{"formula": "YbAuSb", "sg": "P63mc", "case": "(10-10) surface, 8.1 Å film", "xc": "r2SCAN meta-GGA", "remark": "4f levels left out", "E_vac − E_VBM [eV]": 4.4}
{"formula": "CdBiS2Cl", "sg": "C2/m", "case": "(100)-oriented surface, 12.7 Å slab", "xc": "DFT (PBEsol)", "E_vac − E_VBM [eV]": 5.0}